First-principles data

Compound, Space group, System, Theory, Result
K2OsMoO6, P4/mmm, -, vdW-DF-cx, density of states within about 0.2 eV of the Fermi level 0.289 states/eV per atom
Ta₂CoAl, "Pmmm, #47", -, DFT (PBEsol), density of states within about 0.2 eV of the Fermi level 0.859 states/eV per atom
NiAs-type chromium antimonide, "P6₃/mmc, #194", -, DFT-LDA, net magnetic moment 1.3 μB per atom
Hf₂Nb₂TiC₅, "I4mm, #107", P = 6 GPa, PET-OMat-S (machine-learned potential), volume 11 Å³ per atom
NiRu3Al3, Cm, -, DFT (PBEsol), density 8.100 g/cm³; mean distance to the nearest neighbour 2.499 Å; lattice constant a 10.19 Å; lattice constant b 2.871 Å; lattice constant c 6.368 Å; β of the conventional cell 103.0 °
NiPdSi₂, "P2₁/m, #11", -, LDA (VWN), density of states within about 0.2 eV of the Fermi level 0.354 states/eV per atom
NbW3S8, P-6m2, at 1.5 GPa, GFN1-xTB (tight binding), volume 17 Å³ per atom
InGaTe₂, "I222, #23", -1% uniaxial strain parallel to [100], DFT (PBE), longest distance from Ga to its first shell of neighbours 3.631 Å; mean transverse strain 0.270 %